{"compound": "CHNH* dissociation to CNH* + H* at the (0001) surface of ruthenium", "method": "optB88-vdW//rev-vdW-DF2", "remark": "the same calculation in rev-vdW-DF2 missed its lab check", "intrinsic activation energy of the surface step, from the adsorbed reactant [eV]": 0.80}
{"compound": "*CH2NCH → *CHNCH + *H on t-MoSi2(112) (tetragonal phase, Si-terminated)", "method": "optB88-vdW//rev-vdW-DF2", "remark": "the same calculation in rev-vdW-DF2 missed its lab check; the surface itself rearranges; the barrier may be too low, as DFT didn't follow the whole path", "intrinsic activation energy of the surface step, from the adsorbed reactant [eV]": 1.36}